Calculated properties

compound	space group	case	method	remark	result
In$_5$AlAs$_6$	R3	neutral aluminum on the indium site ($\mathrm{Al_{In}}$) (site 1 of 3), 24-site supercell	DFT-LDA	-	theoretical gap between filled and empty levels 0.000 eV
Zr$_2$PtNiGe$_4$	Pm	neutral platinum vacancy defect ($\mathrm{v_{Pt}}$), 32-site supercell	r2SCAN meta-GGA	doubtful: the cell, or its vacuum, may be too small for this result	density of states within about 0.4 eV of the Fermi level 0.525 states/eV per atom